Calculated properties

HSE06 hybrid DFT gives B1 YSe (-0.8% [001] uniaxial strain) a calculated band gap Eg of 0.00 eV. Measurements on unstrained YSe (Fm-3m) find a band gap of 0 eV (a metal, no gap).
DFT (PBEsol) gives YGa5AlN7 in R3m a calculated band gap Eg of 0.63 eV.
HSE06 hybrid DFT predicts that Cu₃AsS₄ in P4̄3m (under biaxial strain of -1.6% in the (001) plane) has a calculated band gap Eg of 0.00 eV. In experiments on unstrained Cu3AsS4 (phase not stated), the band gap is 1.24 eV (298 K).
HSE06 hybrid DFT gives InAu₆Sb in Pmm2 (-3% [100] uniaxial strain) a calculated band gap Eg of 0.00 eV.
HSE06 hybrid DFT gives Pb₂Al₂KCs in P4mm (with the lattice vectors of CsKIn₂Pb₂) a calculated band gap Eg of 0.00 eV.
v2-sregTM predicts that InZn₂Y₂ in P4/mbm (with the lattice vectors of Y₂Au₂In) has a calculated band gap Eg of 0.00 eV.
r²SCAN+D3(BJ) predicts that C28H12F4N4O2S2 in P-1 (at 1 GPa) has a calculated band gap Eg of 0.36 eV.
r²SCAN+D3(BJ) predicts that Nb₃S₂Te₄ in P3m1 (at 4.5 GPa) has a calculated band gap Eg of 0.00 eV.
HSE06 hybrid DFT predicts that AuMn in Pm3̄m has a calculated band gap Eg of 0.00 eV. In experiments on AuMn (phase not stated), the band gap is 0 eV (metallic, no gap).
TPSSh gives MgCd3Zn2O6 in Cm a calculated band gap Eg of 1.20 eV.
r2SCAN meta-GGA predicts that AlIn₂AsSb₂ in F222 (+2% [001] uniaxial strain) has a calculated band gap Eg of 0.00 eV.
TM gives Ga₇P₂As₄Sb in R3m (at 4 GPa) (remark: doubtful: the cell isn't fully relaxed) a calculated band gap Eg of 0.14 eV.
HSE06+D3 predicts that Sc₆SnTe₁₀ in R3̄m (under biaxial strain of +1.5% in the (0001) plane) has a calculated band gap Eg of 0.75 eV.
HSE06 hybrid DFT gives Cs4RbAuO2Se in P4/mmm a calculated band gap Eg of 2.30 eV.
HSE06 hybrid DFT gives NiTi₄Hf₂Sb in Pm (under biaxial strain of -1.6% in the (100) plane) a calculated band gap Eg of 0.00 eV.
DD-r²SCANH predicts that C₁₀H₁₈Br₂Sb₄Te₂Sn in P1̄ has a calculated band gap Eg of 1.90 eV.